[r2SCAN+rVV10//rev-vdW-DF2] the reaction NH3* → NH2* + H* on Mo(321) precovered with 2.4 (Cp) per nm², 1.67 nm² cell (remark: the same calculation in rev-vdW-DF2 missed its lab check on clean surfaces' barriers; the layer has a lower arrangement that the search missed; any barrier to entering the layer is left out): transition-state energy referenced to the vapour-phase reactant = -0.08 eV
[DFT-HSE06] monoclinic HfO2 in P21/c, Nb on Hf's site next to a vacancy of O, charge -1, spin 1, on the O site with 4 Hf at a mean 2.20 Å, about C1 symmetry, nucleus: Hf with 6 O at 2.07 to 2.20 Å, 3.27 Å from the atom with the most spin (remark: hardly checked against measurements for such a metal; the isotropic part lacks core polarization): principal component of A(¹⁷⁷Hf) with the smallest absolute value = -8.03 MHz, intermediate-magnitude principal value of the ¹⁷⁷Hf hyperfine tensor = -10.4 MHz, hafnium-177 hyperfine interaction tensor eigenvalue farthest from zero = -12.6 MHz
[DFT-HSE06] O_i near the a-ZrO₂/a-SiO₂ interface, site in a-ZrO₂ at 0.6 Å from interface no. 1, bound to 2 O in the +2 state and to 2 Si plus 1 Zr in the -2 state (remark: one site in one model; the defect moves or rebonds away from this site; its depth differs with its charge; this method missed its lab check): trap energy ET − EV for the +2/+1 transition, with respect to the a-ZrO₂ valence band = 0.07 eV, energy from the +2/+1 transition level up to the amorphous ZrO₂ CBM = 4.99 eV, trap energy ET − EV for the +2/+1 transition, with respect to the a-SiO₂ valence band = 0.84 eV, energy from the +2/+1 transition level up to the amorphous SiO₂ CBM = 6.64 eV
[LDA on r2SCAN+rVV10 geometries] (0001)-oriented wurtzite Al₀.₈₆B₀.₁₄N between short-circuited vanadium-terminated VN(111) electrodes, t = 8 cation layers, cation-ordered alloy (minority species in zigzag chains), VN (B1) strained to lattice-match the film, monodomain state (remark: not checked against measurements; an interface reacted; sensitive to spin): out-of-plane E-field in the film (negative if depolarizing) = 1.0 MV/cm
[DFT-r2SCAN] amorphous In-Ga-Zn oxide (In:Ga:Zn = 5:1:6), In atom (bonded to 5 O; to 6 O without the defect; 2.33 Å from the defect) at an O vacancy (charge +2; the missing O was bonded to 3 In; nearest metals In at 2.1 Å, In at 2.3 Å, In at 2.4 Å, In at 3.0 Å and In at 3.2 Å) (remark: not checked against measurements; a learned potential made the glass; without the cell's charged background, about 0.2 eV higher per unit of positive charge; with the core hole its sign may differ): In 1s XPS binding energy shift (initial-state approximation) referenced to the mean of all In sites in the defect-free film = 0.33 eV, In 1s BE shift (initial state only, same atom, defective minus pristine) = 0.56 eV
[r2SCAN on HSE06 geometries] monoclinic ZrO₂, H interstitial defect neighboring a La-for-Zr substitution, charge +1, spin 1/2, about C1 symmetry, nucleus: O with 2 Zr at 2.06 to 2.13 Å, 1 O at 2.10 Å and 1 La at 2.35 Å, with the most spin (remark: a lower, rearranged state exists): eQV_zz/h at the ¹⁷O nucleus = -7.40 MHz, net spin within the atom's Voronoi cell = 0.464 electrons
[PBEsol on r2SCAN geometries] Al1 N1 Ti2 in P6₃/mmc, #194, vacancy-mediated Bi diffusion, substituting for Al, as a complex with a vacant Al site (remark: the same calculation in r2SCAN missed its lab check): extrinsic diffusion activation energy (fixed vacancy concentration) = 0.32 eV
[ωB97X-D3(BJ)] gaseous RhH(PH2)Cl(PF3) (remark: a species has a lower, rearranged form): dipole moment = 3.45 D
[DFT-HSE06] wurtzite GaN in P6₃mc, #186, Mn-for-Ga substitution neighboring a F-for-N substitution, charge +2, spin 2, about Cs symmetry, nucleus: F with 3 Ga at 2.17 to 2.22 Å and 1 Mn at 2.29 Å, part of the defect, 2.29 Å from the atom with the most spin (remark: in a test radical the isotropic part was over 25% off the all-electron value): smallest-magnitude principal value of the ¹⁹F hyperfine tensor = 57.0 MHz, ¹⁹F hyperfine A-tensor eigenvalue with the second-largest absolute value = 61.1 MHz, principal fluorine-19 hyperfine coupling of greatest magnitude = 100 MHz, core contribution to the ¹⁹F Fermi-contact hyperfine coupling = -8.76 MHz
[DFT-PBEsol] uncovered (111) face of iridium, band of the in-plane vibration of H bonded to three Ir (the higher in wavenumber of 2 such; one mode per cell) at the reacting site before the step F* + H* → HF (earlier: HF dissociates at a bond to H), A_cell = 1.0 nm² (remark: not checked against measurements): per-cell infrared absorption intensity for light polarized normal to the surface = 0.1 km/mol
[DFT-r2SCAN] Si2 Zr1 in Cmcm, #63, He hopping between interstitial positions (remark: not checked against measurements; reaching this path from the most stable site may cost more): diffusion barrier along [001] without ZPE correction = 1.18 eV, ZPE-corrected diffusion barrier along [001] = 1.13 eV
[HSE06 on r2SCAN geometries] indium zinc oxide (amorphous, 1 In per 5 Zn), Zn atom (neighbours O at 1.88, 1.89 and 1.89 Å; nearest metal Zn at 2.74 Å; 2.58 Å from the defect) at an O vacancy (charge +2; the missing O was bonded to 2 In and 2 Zn; nearest metals Zn at 2.0 Å, In at 2.4 Å, Zn at 2.6 Å, In at 2.9 Å and Zn at 3.3 Å) (remark: such values missed their lab check; a learned potential made the glass): ⁶⁷Zn quadrupole coupling constant (C_Q) = 54.4 MHz, electric-field-gradient (EFG) asymmetry η = 0.12
[PBEsol ΔSCF on HSE06 geometries] SiO₂ on the basal planes of 4H-SiC, Si atom (bonded to 3 O at 1.64 to 1.66 Å and 1 Si at 2.59 Å; 1.9 Å from the defect's centre; 2.1 Å into the amorphous SiO2 from the interface at the Si face (0001) of 4H-SiC) at an O vacancy with added F (charge -1; 0.8 Å into the amorphous SiO2 from the interface at the Si face (0001) of 4H-SiC) in a stack (remark: atoms' shifts narrowly missed their lab check; one small model of the interface; the passivant doesn't stay bonded at the defect; the frozen core made Si's shifts 12% too large in test molecules): ΔBE (Si 2p, same atom, with defect minus without) = -1.22 eV, Si 2p initial-state shift referenced to the same atom without the defect = -0.45 eV, ΔEB^final(Si 2p), screening term only, vs. the same atom without the defect = -0.77 eV
[DFT-r2SCAN] substitutional P on Al sites at the RuAl(110)/O-terminated α-quartz SiO₂(0001) coincidence interface, substitutional solute on the Al sublattice at 0.6 Å from the interfacial plane, 1.26 nm² per solute, 10:6 supercell matching, rotation 0°, in-plane strain in SiO₂ of 1.1% and -1% (remark: not checked against measurements; an idealized interface, with no sites tried inside the SiO2; the partner has distorted; may not be fully relaxed; the host has moments that may be an artifact; the interface was relaxed in a higher electronic state): solute segregation energy, referenced to a substitutional site in bulk RuAl (negative values favour segregation) = -0.06 eV
[DFT-r2SCAN] RuTi in Pm-3m, Cd migration by the vacancy mechanism, on Ru's site, paired with a vacancy of Ru: q_Bader(Cd) at the transition state = -0.72 e, magnetic moment of Cd at the transition state = 0 μB, defect relaxation volume in the saddle-point configuration = 8.0 Å³, d_min(Cd-Ti) at the TS = 2.73 Å, d_min(Cd-Ru) at the TS = 3.02 Å
[RPBE at r2SCAN's lattice] ZB GaAs, Cu-for-Ga substitution neighboring a B-for-Ga substitution, charge -1, Cs symmetry, local vibrational mode: the 2nd highest of 3: harmonic frequency calculated in the 64-atom host supercell with one k-point = 507 cm-1
[CCSD(T)//ωB97X-D3(BJ)] gas-phase protolysis MgCp2 + HCOOH → Mg(HCOO)Cp + CpH: reaction enthalpy ΔHr (298 K) = -57.0 kJ mol⁻¹
[transition-state theory on RPBE with r2SCAN+rVV10's prefactor] lone Zn adatom at a B-type step edge on the Zn(0001) surface (remark: the same calculation in r2SCAN+rVV10 missed its lab check on barriers; the prefactor is assumed, and may be tenfold off): push-out rate per path for descending the step at 25 °C = 9.4e+08 s⁻¹, push-out rate per path for descending the step at 100 °C = 3.6e+09 s⁻¹, push-out rate per path for descending the step at 250 °C = 1.6e+10 s⁻¹
[r2SCAN+rVV10] hydrogen-passivated Si(100)-2×1 surface with one hydrogen atom on each dimer atom, etch step Br2(g) → Br (on a further Si and a further Si) + Br (on a further Si), with the surface's Si-Si parted (the first reaction of Br2 near the Si-Si back bond of (*Si)2SiBr2; once the site has reacted with 1 HBr), 1.18 nm² slab model (remark: this method missed its lab check on barriers; a lower path may exist; another bond may react more easily): activation energy from the adsorbed state = 0.45 eV, transition-state energy minus the sum of the isolated reactant energies = 0.07 eV, reverse activation energy = 0.67 eV, overall forward barrier (maximum energy rise between any two states in reaction order) = 0.45 eV
[DFT-r2SCAN] amorphous Ga-Zn oxide (Ga:Zn = 1:5), O atom (bonded to 4 Zn; 3.50 Å from the defect) at interstitial H (charge -1; as a hydroxyl; nearest metals Zn at 2.3 Å, Zn at 2.5 Å, Zn at 2.8 Å, Zn at 3.0 Å and Zn at 3.4 Å) (remark: such values missed their lab check; a learned potential made the glass; metals trap two of the electrons, and in HSE06 such forms are almost never as stable as charge +1; includes a lasting rearrangement of the glass): electric quadrupole coupling constant C_Q of the O-17 nucleus = 3.72 MHz, electric-field-gradient (EFG) asymmetry η = 0.38
[HSE06 ΔSCF on r2SCAN geometries] indium zinc oxide (amorphous, 5 In per 1 Zn), O atom (of those within 4 Å) whose 1s level changes most at an O vacancy holding one H (charge +1) (remark: not checked against measurements; a learned potential made the glass; some sites include a lasting rearrangement of the glass): site-to-site variation (1σ) in the O 1s core-level shift across 21 sites = 0.31 eV
[DFT-PBEsol] Zn replacing Ni at the Σ9 (221) symmetric tilt boundary about [11̄0] in CsCl-type NiAl, 1 solute atom per 0.74 nm² (remark: not checked against measurements; the cut leaves faces that lie above the crystal's plain ones): change in ideal work of separation per segregant atom, Rice-Wang thermodynamic model, segregant at its most favourable site on either fracture surface (negative if embrittling) = -0.89 eV
[r2SCAN+rVV10//rev-vdW-DF2] I transfer from adsorbed MoI₂ to the Mo/Si-terminated tetragonal MoSi₂(110) surface to give MoI* and I* (remark: this method puts whole depositions too far uphill): reaction energy for separately adsorbed reactants and products = 0.75 eV
[DFT-r2SCAN] beta-Ga2O3 in C2/m, S on O's site next to interstitial H, on the O site with 3 Ga neighbours at a mean 1.91 Å, net spin 1 μB at charge +2 and 0 μB at charge +1 (remark: one charge is never the lowest (negative U); the pair isn't bound at some charges; this method missed its lab check): charge-state transition level (+/2+) referenced to the VBM = 0.08 eV, charge-state transition level (+/2+) under the CBM = 2.94 eV
[ωB97M-V/SMD//B3LYP-D4 with 12 explicit outer waters] ligand substitution [Ga(H₂PO₄)₂(H₂O)₄]⁺ + H₂PO₄⁻ → [Ga(H₂PO₄)₃(H₂O)₃] + H₂O in aqueous solution, ligand, in any protonation state: phosphate (remark: this method missed its lab check; the method's mean absolute error on like measurements is 2.5 log units): log10 of the association constant at 25 °C = 0.8, ΔrG⦵(25 °C) = -4.5 kJ mol⁻¹
[ωB97X-D3(BJ)] the gas-phase abstraction Ir(MeCp)(chd) + F → Ir(cyclo[C(CH2)CHCHCHCH])(chd) + HF, chd: 1,3-cyclohexadiene: ΔrS(298 K, 1 bar) = 16.4 J/(mol K), ΔZPE_rxn = -11.7 kJ mol⁻¹
[DFT-HSE06] zinc-blende GaP in F4̄3m, #216, Be-for-Ga substitution, ground-state configuration in each charge state (remark: not checked against measurements): charge-state -1 relaxation volume, Fermi level pinned to the valence band edge = -11.9 Å³, Ω_rel for q = -1 with EF at the conduction-band minimum = -8.6 Å³, ∂E^f/∂ε_biax, (001) plane, tensile ε > 0, q = -1, EF = VBM = 74 meV/%, dE^f/dε under [110] uniaxial tension, charge state -1, EF = EV = 36 meV/%
[PBE0-D3(BJ)//ωB97X-D3(BJ)] pre-reactive complex for gas-phase ligand exchange between ScHCl₂ and SiH₄ to form ScH₂Cl and SiH₃Cl, S = 0 (remark: not checked against measurements): enthalpy relative to the separated reactants at 298 K = -39.5 kJ mol⁻¹
[harmonic transition-state theory on rev-vdW-DF2] cyclo[CCHCHCHCH] ligand loss from Ir(cyclo[CCHCHCHCH])(CO)₂* to give Ir(CO)₂* and cyclo[CCHCHCHCH]* on Al/Ir-terminated IrAl(110) (remark: this method missed its lab check on barriers; an adsorbate's ring lies on the surface, and has nearly left its metal): log10 of the rate constant of the forward reaction in s⁻¹ at 200 °C = 2.8, log10 of the rate constant of the forward reaction in s⁻¹ at 300 °C = 4.6, log10 of the rate constant of the forward reaction in s⁻¹ at 400 °C = 5.9
[optB88-vdW on rev-vdW-DF2 geometries] clean TiC(100), ordered monolayer of the carboxylic acid C13H26O2 (R-COOH → RCOO* + ½ H2, R = dodecyl), grafting density 4.29 molecules/nm², 2 per simulation cell (remark: not checked against measurements; noisy by about 0.05 eV): work function of the unfunctionalized surface = 4.70 eV
[a mean-field microkinetic model on r2SCAN+rVV10//rev-vdW-DF2 (worse than guessing on published processes)] thermal ALD of HfN on Hf/N-terminated HfN(100) from HfCl4, then N2H4, doses: 10 Pa for 2 s then 100 Pa for 10 s, with 5 s purges (remark: this model missed its lab check; the model lacks some of a nitride's states, so a lack of growth may be false; saturation is unsure, as dense layers rebuild the surface; no growth of HfN; that may be false, as this functional puts deposition too far uphill): net per-cycle Hf growth at 400 °C = 0.00 atoms/nm², net per-cycle N growth at 400 °C = 0.00 atoms/nm²
[transition-state theory on rev-vdW-DF2//r2SCAN+rVV10] diamond(100)-(2×1), with one H on each dimer atom, etch step (*C)2(*CH)CH + HF(g) → (*C)2(*CH)CF + H2(g) (HF replacing H), 1.01 nm² slab model (remark: r2SCAN+rVV10 missed its lab check on barriers): common logarithm of the rate in s⁻¹ per empty site for crossing the barrier from the gas at 1 Torr and 25 °C = -52.8, common logarithm of the rate in s⁻¹ per empty site for crossing the barrier from the gas at 1 Torr and 250 °C = -28.5, common logarithm of the rate in s⁻¹ per empty site for crossing the barrier from the gas at 1 Torr and 600 °C = -15.3, log10 of the rate constant in s⁻¹ for reaction from the adsorbed state at 25 °C = -46.3